When La_Ba (q = 0) (12-fold site) in Ba3LaFe2O9 in P-3m1, No. 164 (cell size N_atoms = 30) is calculated with hybrid DFT (HSE06), the total magnetic moment per cell is 15 μ_B and the maximum local spin moment is 3.431 μ_B. We ran vdW-DF2 on Ni_Cu in CuAu-ordered copper aluminum diselenide (on 1 of 8 sublattice sites) and found that its total magnetic moment per cell is 1 μ_B and its maximum local spin moment is 0.575 μ_B. When a neutral Br vacancy (site 4 of 4) in ferroelectric α-K2ZnBr4 in P21 (28-atom cell) is calculated with MGGAC, the total magnetic moment per cell is 0.999 μ_B and the maximum local spin moment is 0.261 μ_B. We ran DFT-PBEsol on C_N (site 2 of 6) in InAl5N6 in P3m1, No. 156 (5.56% C doping) (remark: doubtful: the moment doesn't fit the electron count, so bands are partly filled on this k-mesh) and found that its total magnetic moment per cell is 0.576 μ_B and its maximum local spin moment is 0.168 μ_B. When V_Ge (q = 0) (next to 3 Ca and 6 Mg) in CaMgGe in P31m, No. 157 (cell size N_atoms = 27) is calculated with HISS (remark: doubtful), the total magnetic moment per cell is 0.500 μ_B and the maximum local spin moment is 0.022 μ_B. When Zn substituting for Ni in Ir2CoNi in I4/mmm (1 in 8) is calculated with DFT (r2SCAN) (remark: doubtful), the total magnetic moment per cell is 32.16 μ_B. When a vanadium dopant on an As site (site 3 of 4) in AsS2 in P2_1, No. 4 (on 1 of 8 sublattice sites) is calculated with rVV10, the total magnetic moment per cell is 2 μ_B and the maximum local spin moment is 1.637 μ_B. When Mn_In in indium nitride (4.17% Mn doping) is calculated with r²SCAN+rVV10 (remark: doubtful: the moment doesn't fit the electron count, so bands are partly filled on this k-mesh), the total magnetic moment per cell is 3.75 μ_B and the maximum local spin moment is 3.238 μ_B. When Te_Br in RbBrCl2 in R-3m, No. 166 (on 1 of 12 sublattice sites) is calculated with DFT (r2SCAN), the total magnetic moment per cell is 1 μ_B and the maximum local spin moment is 0.419 μ_B. When Bi_Ge in zinc germanate in R-3, No. 148 (on 1 of 6 sublattice sites) is calculated with DFT (LDA), the total magnetic moment per cell is 0.925 μ_B and the maximum local spin moment is 0.219 μ_B. We ran DFT (LDA) on FeIr3Ag2Rh10 in Pmm2, No. 25 (distant pair) (remark: doubtful) and found that its total magnetic moment per cell is 3.496 μ_B. When N_B in Ta2Co6B in Fm-3m, No. 225 (on 1 of 4 sublattice sites) is calculated with hybrid DFT (HSE06), the total magnetic moment per cell is 14.21 μ_B and the maximum local spin moment is 1.067 μ_B. We ran DFT (r2SCAN) on Zn substituting for Al (site 2 of 2) in HgAl2S4 in I-4 (1 in 16) and found that its total magnetic moment per cell is 1 μ_B and its maximum local spin moment is 0.103 μ_B. We ran r²SCAN+rVV10 on Nb substituting for Bi (site 1 of 3) in nevskite (BiSe) in P-3m1 (1 in 18) and found that its total magnetic moment per cell is 2.025 μ_B and its maximum local spin moment is 1.466 μ_B. When Pb_Sc (q = 0) in ScRuPb2O6 in P2_1/c, No. 14 (cell size N_atoms = 40) is calculated with hybrid DFT (HSE06) (remark: not the ground state), the total magnetic moment per cell is 11 μ_B and the maximum local spin moment is 1.675 μ_B. When P_S (next to 3 Sn) in ordered SnMoS2.5Se1.5 in Cm, No. 8 (on 1 of 15 sublattice sites) is calculated with rVV10 (remark: doubtful), the total magnetic moment per cell is 0.160 μ_B and the maximum local spin moment is 0.038 μ_B.